Calculated properties

## Fe$_2$Tb$_2$CSi$_2$(010) slab (C2/m), 7.8 Å thick
PBEsol results
mean distance to the nearest neighbour: 2.107 Å
distance between the film's outermost nuclei: 5.876 Å
shortest distance between two atoms: 1.737 Å

## barium molybdate(VI) (BaMoO$_4$) (P2$_1$/m), (001) slab, 7.5 Å thick
HSE06 results
mean distance to the nearest neighbour: 1.881 Å
distance between the film's outermost nuclei: 5.256 Å
shortest distance between two atoms: 1.748 Å

## Nb-Bi compound Nb$_5$Bi (Cmmm), (100) slab, 4.6 Å thick
PBEsol results
surface energy: 1.81 J/m²

## tungsten molybdenum telluride (W$_2$MoTe$_6$) (P3m1), neutral Te-site vacancy (V$_{Te}$) (site 6 of 6), 36-atom simulation cell
r²SCAN+rVV10 results
remark: doubtful: the k-mesh, or the interpolation on it, may be too coarse
mean outward shift of the defect site's first shell of neighbours: -0.347 Å
largest shift of a host atom: 0.392 Å

## ScAu2Zn2Ga (P-3m1)
SevenNet-l3i5 (machine-learned potential) results
formation energy: -0.43 eV per atom

## Ga$_2$BAs$_2$Sb (Imm2)
PBEsol results
longitudinal speed of sound in a polycrystal: 5.159 km/s
transverse speed of sound in a polycrystal: 3.074 km/s
elastic Debye temperature: 367.8 K

## ordered Mg$_{0.5}$Hg$_{0.5}$I(11-20) slab (R-3m), 10.2 Å thick
optPBE-vdW results
ionization energy: 5.79 eV

## Lu$_4$Te$_3$SO$_3$ (C2)
HSE06 results
remark: doubtful: the k-mesh, or the interpolation on it, may be too coarse
onset of strong absorption (10 per μm): 1.322 eV
reflectance at 589 nm: 24.73 %
refractive index at 589 nm: 1.502
extinction coefficient at 589 nm: 1.312

## AlGeO$_3$(11-20) slab (P-31m), 9.7 Å thick
PBEsol results
electron affinity: 5.28 eV

## hafnium(III) nitride (HfN) (P6$_3$/mmc), (10-10) slab, 5.4 Å thick
r²SCAN results
density of states within about 0.2 eV of the Fermi level: 0.412 states/eV per atom

## Fe-Pt-Ni compound Fe$_2$Pt$_2$Ni$_5$ (C2/m)
EAM (force field) results
volume: 11.6 Å³ per atom

## potassium silver trifluoride (KAgF$_3$) (Pnma), (100) slab, 12.3 Å thick
r²SCAN+SOC results
theoretical band gap: 0.00 eV

## 4H(a)-tantalum(IV) selenide, Sr substitutional on Ta (Sr$_{Ta}$) (site 3 of 3), 1 in every 16 substituted
HSE06+D3(BJ) results
remark: doubtful: the cells may differ in a second way, such as a distortion that only some of them made, so their differences needn't come from the stated change
substitution energy: 1.97 eV

## NaClF$_2$ (R-3m)
PBEsol results
formation energy: -1.65 eV per atom

## Ni-Cu compound Ni$_3$Cu (C2/m)
PBEsol results
lattice constant a: 8.170 Å
lattice constant b: 2.460 Å
lattice constant c: 4.277 Å

## Co-Ni-Cu-Al compound Co$_2$NiCu$_3$Al$_6$ (Cm), Pd substitutional on Cu (Pd$_{Cu}$) (site 2 of 3), 1 in every 9 substituted
r²SCAN results
density of states within about 0.4 eV of the Fermi level: 0.307 states/eV per atom
spin polarisation near the Fermi level: -17.09 %

## SrPdSi (P213), (001) surface, 9.7 Å film
PBEsol results
density of states within about 0.2 eV of the Fermi level: 0.593 states/eV per atom

## Sc4B7C (P6/mmm), far pair
optB88-vdW results
density of states within about 0.4 eV of the Fermi level: 0.286 states/eV per atom

## ordered W$_{0.5}$Mo$_{2.5}$Al (P-4m2), Mn substitutional on W (Mn$_{W}$), 1 in every 4 substituted
r²SCAN results
density of states within about 0.4 eV of the Fermi level: 0.458 states/eV per atom

## yttrium tetraboride (YB$_4$) (P4/mbm), Lu substitutional on Y (Lu$_{Y}$), 1 in every 8 substituted
r²SCAN+SOC results
substitution energy: 0.36 eV

## Mg5Rh6Cu (Immm), (001) surface, 6.5 Å film
WC results
work function: 4.16 eV

## Ga4AlAs5 (Imm2)
HSE06@PBE results
theoretical band gap: 1.48 eV
observed: Al0.2Ga0.8As (alloy, F-43m): band gap = 1.7 eV (film, host layers of quantum well solar cell)

## lanthanum silver aluminum germanide (LaAgAl$_4$Ge$_2$) (R-3m)
HSE06 results
theoretical band gap: 0.00 eV

## Mg-Ta-Pd compound MgTa$_2$Pd$_9$ (P4/mmm), Sc substitutional on Ta (Sc$_{Ta}$), 1 in every 8 substituted
PET-OMat-S (machine-learned potential) results
substitution energy: -1.89 eV